monoclinic ordered Ba0.25Sr1.75InO3Cl [Cm, monoclinic] / r2SCAN+rVV10 / ΔEf -2.65 eV atom⁻¹